DFT results

Si$_{28}$B$_{6}$P$_{4}$O$_{75}$ model of BPSG with three B and two P for every 14 Si, one NO molecule, static geometry at the minimum-energy site of one simulation cell, centre 3.02 Å from the closest atom of the guest-free glass, closest contact N···O = 2.90 Å; r2SCAN+rVV10 (remark: the glass is a bond-switching model; the search can miss sites where the gas takes an electron or reacts); maximum guest harmonic frequency in the frozen-host approximation: 1970 cm⁻¹; 2nd highest harmonic frequency from the guest-only partial Hessian: 160 cm⁻¹; 3rd highest guest harmonic frequency in the frozen-host approximation: 110 cm⁻¹; harmonic vibrational frequency of the guest's 4th highest mode with the glass atoms frozen: 110 cm⁻¹; harmonic vibrational frequency of the guest's 5th highest mode with the glass atoms frozen: 60 cm⁻¹; harmonic vibrational frequency of the guest's 6th highest mode with the glass atoms frozen: 50 cm⁻¹
bond-switch-generated a-SiO$_{2}$ of normal density, one H2 molecule, guest at the saddle point in one glass model's migration bottleneck, inside a ring with 8 Si and 8 O members, centred 2.12 Å from the nearest atom before gas insertion, tightest contact H to O 2.41 Å; r2SCAN+rVV10 (remark: the glass is a bond-switching model); maximum guest harmonic frequency in the frozen-host approximation: 4450 cm⁻¹; 2nd highest harmonic frequency from the guest-only partial Hessian: 690 cm⁻¹; 3rd highest guest harmonic frequency in the frozen-host approximation: 360 cm⁻¹; harmonic vibrational frequency of the guest's 4th highest mode with the glass atoms frozen: 310 cm⁻¹; harmonic vibrational frequency of the guest's 5th highest mode with the glass atoms frozen: 120 cm⁻¹
porous OSG (SiCOH) network of composition Si$_{27}$C$_{18}$O$_{45}$H$_{54}$ with three Si atoms for every two methyl groups, one CH4 molecule, lowest-energy interstitial site of one cell, centre 2.82 Å from the nearest pristine host atom, shortest nonbonded contact H···H 2.53 Å, static configuration; r2SCAN+rVV10 (remark: the glass is a bond-switching model); harmonic vibrational frequency of the guest's 7th highest mode with the glass atoms frozen: 1320 cm⁻¹; harmonic vibrational frequency of the guest's 8th highest mode with the glass atoms frozen: 1310 cm⁻¹; harmonic vibrational frequency of the guest's 9th highest mode with the glass atoms frozen: 1310 cm⁻¹; harmonic vibrational frequency of the guest's 10th highest mode with the glass atoms frozen: 190 cm⁻¹; harmonic vibrational frequency of the guest's 11th highest mode with the glass atoms frozen: 140 cm⁻¹; harmonic vibrational frequency of the guest's 12th highest mode with the glass atoms frozen: 100 cm⁻¹
non-crystalline SiO$_{2}$ with 1 mol of OH per 6 mol of Si (simulation cell Si$_{36}$O$_{75}$H$_{6}$), one Xe atom, guest at the saddle point in one glass model's migration bottleneck, inside a ring with 12 Si and 12 O members, centred 2.36 Å from the nearest atom before gas insertion, tightest contact Xe to O 2.89 Å; r2SCAN+rVV10 (remark: the glass is a bond-switching model); maximum guest harmonic frequency in the frozen-host approximation: 140 cm⁻¹; 2nd highest harmonic frequency from the guest-only partial Hessian: 100 cm⁻¹